Simulation summary

formula  system  theory  remark  result
nonpolar o-phase (Pbcn) Hf0.5Zr0.5O2 (110) film with 2 layers of metal ions and vacuum on both sides  indexed on a 5.0 × 5.7 × 5.2 Å cell, Hf and Zr in alternate planes, bare  one-shot HSE06 on r2SCAN+rVV10 orbitals and geometries  not checked against measurements; the film left that phase as it relaxed, and what it became depends on the search  excess energy per surface area (mean of both faces, relative to the crystal) 1.325 J/m²; energy relative to the bulk monoclinic (P21/c) phase 894.5 meV per cation
free-standing (101) slab of tetragonal (P42/nmc) ZrO2 with 2 cation layers  indexed on a 3.6 × 3.6 × 5.2 Å cell, with 4 × (O replaced by 2 F) on each face per 45 Å² cell  PBEsol on r2SCAN+rVV10 geometries  not checked against measurements; the film left that phase as it relaxed, and what it became depends on the search; the phase may yet survive in DFT  excess energy per surface area (mean of both faces, relative to the crystal and free HF and H2O at 0 K) -1.107 J/m²; energy relative to the bulk monoclinic (P21/c) phase and free HF and H2O at 0 K -707.1 meV per cation; energy change from the bare film (per O replaced by 2 F, taking up HF and giving off H2O, negative if favorable) -1.594 eV; magnitude of the difference between its faces' vacuum levels 0.00 eV
Pca2_1 HfO2 (111) slab in vacuum (5 cation layers)  polar axis c, with 1 HCl taken up on each face per 45 Å² cell  LDA on r2SCAN+rVV10 geometries  not checked against measurements; includes the effect of the field from its faces' net charge  excess energy per surface area (mean of both faces, relative to the crystal and free HCl at 0 K) 0.908 J/m²; energy relative to the bulk monoclinic (P21/c) phase and free HCl at 0 K 303.2 meV per cation; energy change from the bare film (per HCl taken up, negative if favorable) -2.132 eV